At the PBEsol level, HgPbSe (space group P3m1, no. 156) shows a ΔEf of -0.24 eV per atom. At the PBEsol level, Cr6FePd5 (space group Immm, no. 71) (remark: doubtful) shows a ΔEf of 0.11 eV per atom. At the r2SCAN level, Hf3Mn2Pd (space group P4/mmm, no. 123) shows a ΔEf of -0.29 eV per atom. According to PET-MAD-S 1.6 (machine-learned potential), Ag4Tl4S6TeSe (space group P1, no. 1) has a ΔEf of -0.24 eV per atom. According to MACE-MPA-0 (machine-learned potential), AgCu3Bi3 (space group I4mm, no. 107) has a ΔEf of 0.15 eV per atom. At the HSE06 level, Si3Se4 (space group C2/m, no. 12) (remark: doubtful: it includes the strain energy of another functional's geometry) shows a ΔEf of -0.03 eV per atom. According to SCAN+rVV10, ScCsSe2 (space group R-3m) has a ΔEf of -1.83 eV per atom. According to r2SCAN, K5AuAs2 (space group R-3m, no. 166) has a ΔEf of -0.57 eV per atom. According to SCAN, Zn7Sn (space group Fm-3m) (remark: doubtful: it includes the strain energy of another functional's geometry) has a ΔEf of 0.17 eV per atom. According to r2SCAN, TaW2Mo5 (space group P4_2/mmc, no. 131) has a ΔEf of -0.08 eV per atom. At the optB88-vdW level, VRh (space group Pmma, no. 51) (remark: doubtful: it includes the strain energy of another functional's geometry) shows a ΔEf of -0.36 eV per atom. At the r2SCAN level, Fe2CoPt3Ni2 (space group R3m, no. 160) shows a ΔEf of -0.05 eV per atom. According to rMS-RPBEl, FePt6Zn (space group P4/mmm, no. 123) (remark: doubtful: it includes the strain energy of another functional's geometry) has a ΔEf of -0.32 eV per atom. According to r2SCAN-L, YCo2B2 (space group I4/mmm, no. 139) (remark: doubtful: it includes the strain energy of another functional's geometry) has a ΔEf of -0.56 eV per atom. According to PBEsol, Co3Pd (space group P-6m2, no. 187) (FM ordering) has a ΔEf of 0.09 eV per atom. At the r2SCAN level, VMnCoNi (space group Pmmm, no. 47) (remark: doubtful: it relaxed to a cell whose proportions differ from the given one's by over 8%) shows a ΔEf of -0.19 eV per atom.